Simulation summary

With HISS, we obtain for a ZnBeGe2As4(100) slab (#82) (13.8 Å thick) a theoretical VBM–CBM gap of 1.58 eV. With PBEsol, we obtain for the (11-20) surface of ScCuSe2 (P3m1) (11.7 Å film) an IP of 4.90 eV.